First-principles data

| crystal | symmetry | system | theory | result |
|---|---|---|---|---|
| GeBiSbTe4 | - | sheet | optB88-vdW | electron affinity (EA) 4.31 eV |
| BiSe2 | C2/m | -2.4% axial strain in the [010] direction | HSE06+D3 | calculated electronic band gap 1.26 eV |